According to SevenNet-l3i5 (machine-learned potential), the Ni6SiSe2 (100) surface (I4mm) (d_slab = 5.3 Å) has a surface energy γ of 1.09 J/m2.